Formula  Space group  Case  Functional  Remark  Surface energy [J/m2]
Ta2WSiTe6  Pnma  (010) facet  r2SCAN+rVV10  -  0.2
Co2Rh  Cmcm  (311) facet  r²SCAN  -  2.3
AlBN2  Pna2_1  (110) facet  r²SCAN  -  1.6
Ba2NdFeO6  Fm-3m  (110) surface  r2SCAN+U  -  0.8
AuRhS2  P6_3/mmc  (21-30) facet  r2SCAN+rVV10  -  1.0
Sc6HfZr2  Amm2  (011) facet  PBEsol  -  1.5
RhSF  P4_2/mmc  (112) facet  r²SCAN  perhaps lowered by a distortion  0.9
Ca3B2N4  Pm-3m  (210) facet  r2SCAN+rVV10  perhaps lowered by a distortion  1.4
BiSc5Te4  Immm  (001) facet  r2SCAN+rVV10  -  0.8
B2 FeSi  -  (211) facet, ISPIN = 1  PBEsol  -  2.4
Sr11P6O2  P-4m2  (101) facet  r²SCAN  may be polar  0.7
Lu2InSi2  P4/mbm  (100) facet  r²SCAN  -  1.0